Computed values

Li8Mn2Fe2O11 (P1, #1) by HSE06 hybrid DFT -> magnitude of the largest Fe magnetic moment within atomic spheres 3.99 μ_B, magnitude of the largest Mn magnetic moment within atomic spheres 2.68 μ_B, magnitude of the largest O magnetic moment within atomic spheres 0.20 μ_B
Mg2Pd3Sn3 (P63/mcm, #193) by r2SCAN meta-GGA -> enthalpy of formation -0.5 eV atom⁻¹
Al2VO(BO3)2 (R32, #155) by r²SCAN+U -> nearest-neighbour B–O distance 1.37 Å, nearest-neighbour Al–O distance 1.68 Å, nearest-neighbour V–O distance 2.20 Å
TiSi2O6 (C2/c, #15) by r2SCAN meta-GGA -> mean Ti Bader volume 7.0 Å³, mean Si Bader volume 2.7 Å³, mean O Bader volume 15.3 Å³
Y4CS2 (Cmmm, #65) by r2SCAN meta-GGA -> 44 component of the elastic stiffness tensor in Voigt notation 49.3 GPa, 55 component of the elastic stiffness tensor in Voigt notation 76.9 GPa, 66 component of the elastic stiffness tensor in Voigt notation 48.7 GPa
CePrH2Cl4 (P-6m2) by r²SCAN+rVV10 (remark: 4f levels left out) -> calculated smallest direct gap 0.95 eV
Rb3Ag2CaBr9 (P-3m1) by r²SCAN+rVV10 -> calculated energy band gap 0.0 eV
Hf4PdAu (P4/mmm) by r2SCAN meta-GGA -> (ρλ)_max (worst transport axis) 24.0 ×10⁻¹⁶ Ω m²